Calculated properties

Within rev-vdW-DF2, Ru(CO)$_{4}$ on Al-terminated RuAl(100) with 13.0 H atoms per nm² preadsorbed (1.07 nm² surface supercell) (remark: this method missed its lab check on clean surfaces; the layer rearranges into a higher form than its reference, and a lower one may exist; it may split as it lands) is found to have a ΔE$_{ads}$ (negative for stable adsorption) of -2.97 eV and a change in adsorption energy relative to the clean surface (positive = weaker binding) of 0.11 eV.
the gas-phase dissociative ionization e⁻ + SiF3(NMe2) → SiF3 + NMe2⁺ (rearranged) + 2 e⁻ was studied in r2SCAN-D4//ωB97X-D3(BJ) (remark: not checked against measurements), where its minimum energy thermochemically required for the reaction at 0 K equals 10.16 eV.
Within HSE06 on r2SCAN+rVV10 geometries, tetragonal (P42/nmc) Hf0.5Zr0.5O2 with Sr on 3.12% of the cation sites and compensating vacancies on 1.56% of the O sites (clamped to the polar phase's (001) plane at +1% biaxial strain, in its own lowest orientation, one quasi-random Zr16Hf15SrO63 cell) (remark: the same calculation in r2SCAN+rVV10 missed its lab check; the tetragonal cell is distorted, and is tetragonal only on average) is found to have a relative energy (polar Pca2_1 film = 0) of 25.5 meV per formula unit.
Within HSE06 (relaxed in HSE06), self-trapped holes (a peroxide at charge +2) in amorphous In-Ga-Zn oxide (In:Ga:Zn = 1:1:2) (Fermi level at the conduction band minimum, against the perfect film) (remark: a learned potential made the glass; not checked against measurements, and a related check on crystals missed) is found to have a std. dev. across sites of the q = +1 formation energy at the top of the valence band of 0.15 eV.
The reaction N-H* + LaCp3 → N-La(C5H5)2* + CpH (first ligand exchange) on β-Si3N4(0001) with 6.0 NH2 and 6.0 NH per nm² (1.50 nm² cell) was studied in r2SCAN+rVV10, where its product bond length r(La–N) for the newly formed bond equals 2.47 Å.
An ordered monolayer of the phosphonic acid C7H9O3P (R-PO(OH)2 → RPO3H* + H*, R = benzyl, H* on a surface anion) on bare (001) surface of the monoclinic polymorph of HfO$_{2}$ (molecular coverage 2.53 nm⁻², 2 per periodic cell) was studied in optB88-vdW on rev-vdW-DF2 geometries (remark: not checked against measurements; the surface may rebuild to a lower form; protons moved, so the layer isn't quite the equation's product; includes a rearrangement of the surface), where its reaction energy per molecule relative to the uncoated surface and gas-phase molecules (negative = favorable) equals -4.43 eV.
Within r2SCAN on HSE06 geometries, Si at the Al position complexed with Si at the Al position (Si$_{\mathrm{Al}}$–Si$_{\mathrm{Al}}$) in corundum (alumina) (charge +1, spin 1/2, about C1 symmetry, nucleus: Al with 6 O at 1.84 to 1.98 Å, 3.36 Å from the atom with the most spin) (remark: this charge is never the stable one) is found to have a ²⁷Al C$_{Q}$ of 2.65 MHz and a N↑ − N↓ in the atom's Voronoi cell of 0.005 electrons.
the conversion of adsorbed AlI$_{3}$ and adsorbed NiCl$_{2}$ into adsorbed AlClI$_{3}$ and adsorbed NiCl on Al-terminated Ni$_{2}$Al$_{3}$(10-11) was studied in harmonic transition-state theory on rev-vdW-DF2 (remark: this method missed its lab check on barriers; an adsorbate has partly split; further bonds break past the saddle), where its lg(k$_{rev}$/s⁻¹) at 300 °C, site-normalised, unit coverages equals 5.4.